Calculated properties

formula & space group & system & theory & remark & result \\
\hline
CoPd$_{2}$InSb (cobalt palladium indium antimonide) & P$\bar{6}$m2, No. 187 & - & r²SCAN & doubtful & highest spin moment of any atom 0.861 μ_B \\
CoAgPtNiAl$_{4}$ & Pmmm, No. 47 & 1 + 1 superlattice & HSE06 & - & net spin moment 0.20 μ_B/atom \\